Computed values

We ran LC-ωPBE-D3(BJ)/SMD//B3LYP-D4 on the wet-etch step in which aqueous F⁻ breaks the Si-O bond of the SiO$_{2}$ cluster model Si(OSiH$_{3}$)F$_{2}$-OSiH$_{3}$ (1 further explicit water, etchant at 1 mol/L, associative path) (remark: this method missed its lab check; the change with temperature is unreliable; with so few waters the barrier may be far off) and found that its log10 of the Eyring rate constant per bond (s⁻¹) at 80 °C and 1 M etchant is 0.2.
When B–O bond cleavage in B(OH)$_{2}$-OSi(OH)$_{3}$ (a borosilicate glass cluster model) by HF$_{2}$⁻ in aqueous solution (2 extra explicit H2O, [etchant] = 1 M, associative pathway) is calculated with ωB97M-V/C-PCM//B3LYP-D4 (remark: this method missed its lab check; the change with temperature is unreliable), the log10 of the Eyring rate constant per bond (s⁻¹) at 80 °C and 1 M etchant is 3.4.
We ran LC-ωPBE-D3(BJ)/SMD//B3LYP-D4 on Si-C bond cleavage of the SiF$_{3}$-CF$_{3}$ cluster by molecular HF in aqueous solution (pristine or plasma-exposed low-k film model) (3 extra explicit H2O, [etchant] = 1 M, associative pathway) (remark: this method missed its lab check; the change with temperature is unreliable) and found that its log10 of the Eyring rate constant per bond (s⁻¹) at 80 °C and 1 M etchant is -5.8.
We ran r2SCAN-D4/SMD//B3LYP-D4 on splitting of Si(OH)$_{3}$–CH$_{3}$ (a cluster mimicking low-k organosilica) at the Si–C bond by HF under aqueous conditions (1 further explicit water, etchant at 1 mol/L, associative path) (remark: this method missed its lab check; the change with temperature is unreliable) and found that its log10 of the Eyring rate constant per bond (s⁻¹) at 80 °C and 1 M etchant is -12.4.
We ran DLPNO-CCSD(T)/CBS//B3LYP-D4 plus ωB97M-V/SMD solvation on the aqueous cleavage of the Si-O bond of SiH(CH$_{3}$)$_{2}$-OSiH$_{3}$ (a cluster model of a silylated oxide or low-k film) by HF (3 extra explicit H2O, [etchant] = 1 M, associative pathway) (remark: this method missed its lab check; the change with temperature is unreliable) and found that its log10 of the Eyring rate constant per bond (s⁻¹) at 80 °C and 1 M etchant is -3.3.
We ran r2SCAN-D4/SMD//B3LYP-D4 on the breaking of the Al-O bond in a cluster model of Al$_{2}$O$_{3}$, Al(OH)F(H$_{2}$O)-OAl(OH)$_{2}$(H$_{2}$O), on reaction with H$_{3}$PO$_{4}$ in the aqueous phase (3 extra explicit H2O, [etchant] = 1 M, incoming ligand coordinates to the metal first) (remark: this method missed its lab check; the change with temperature is unreliable; the metal has fewer neighbors than in many solids, so may react far more easily than its film; the metal may hold too few waters; ωB97M-V's barriers on metals are below measured ones; forms with a further bridge, which can be much lower, were left out) and found that its log10 of the Eyring rate constant per bond (s⁻¹) at 80 °C and 1 M etchant is 4.3 and its log10 of the Eyring rate constant per bond (s⁻¹) at 160 °C and 1 M etchant is 5.8.
We ran LC-ωPBE-D3(BJ)/SMD//B3LYP-D4 on the attack of the F⁻ ion on Si(SiH$_{3}$)$_{3}$–Br (a cluster mimicking halogen-etched silicon) with Si–Br bond cleavage under aqueous conditions (3 extra explicit H2O, [etchant] = 1 M, associative pathway) (remark: this method missed its lab check; the change with temperature is unreliable; rough, as its top isn't a saddle) and found that its log10 of the Eyring rate constant per bond (s⁻¹) at 80 °C and 1 M etchant is 5.6.
We ran LC-ωPBE-D3(BJ)/SMD//B3LYP-D4 on the reaction SiF$_{3}$-OTi(OH)$_{3}$ + OH⁻ (aqueous Si–O cleavage, Ti silicate cluster model) (3 extra explicit H2O, [etchant] = 1 M, associative pathway) (remark: this method missed its lab check; the change with temperature is unreliable; the metal has fewer neighbors than in many solids, so may react far more easily than its film; the metal may hold too few waters; forms with a further bridge, which can be much lower, were left out) and found that its log10 of the Eyring rate constant per bond (s⁻¹) at 80 °C and 1 M etchant is 4.6.